At the PBE0-D3(BJ)/SMD//B3LYP-D4 level, the aqueous cleavage of the Sn-O bond of Sn(CH3)(OH)2-OSn(OH)2CH3 (a cluster model of a tin-oxo resist) by oxalic acid (3 further explicit waters, etchant at 1 mol/L, a path on which the metal first binds the new group) (remark: this method missed its lab check; the vibrations don't confirm a saddle; includes the metal's uptake of water; the metal may hold too few waters; forms with a further bridge, which can be much lower, were left out) shows a G_rel(TS2) at 25 °C (Sn–O bond making, isolated reactants = 0) of -30.3 kJ mol⁻¹.

According to r2SCAN-D4/SMD//B3LYP-D4, the reaction SiH(SiH3)2-SiH3 + HF2⁻ (Si-Si cleavage, aqueous, Si cluster model) (1 further explicit water, etchant at 1 mol/L, associative path) (remark: this method missed its lab check; no saddle was found, so a constrained structure stands in for it; with so few waters the separated reactants lie too high, so the etchant seems too reactive) has a ΔG_TS2 (Si-Si breaking, T = 25 °C, relative to the free reactants) of 121.8 kJ mol⁻¹.

At the PBE0-D3(BJ)/SMD//B3LYP-D4 level, the cleavage by HF of the Si–N bond of Si(SiH3)3–NHSiH3, a silicon-rich silicon nitride cluster, in aqueous medium (3 additional explicit H₂O, etchant at 1 mol L⁻¹, associative reaction path) (remark: this method missed its lab check; no saddle was found, so a constrained structure stands in for it) shows a ΔG of TS2 vs. separated reactants (Si–N cleavage, 25 °C) of 16.7 kJ mol⁻¹.

According to r2SCAN-D4/SMD//B3LYP-D4, cleavage by F⁻ in water of the Si–N bond of a corner SiF-NH unit in the silicon nitride cage cluster Si4(NH)6 with its remaining corners capped by H (3 additional explicit H₂O, etchant at 1 mol L⁻¹, associative reaction path) (remark: this method missed its lab check) has a ΔG‡(TS2, H transfer) measured from the separated reactants at 25 °C of 26.0 kJ mol⁻¹ and a relative free energy ΔG of the adduct INT3 at 25 °C with the separated reactants as reference of 28.0 kJ mol⁻¹.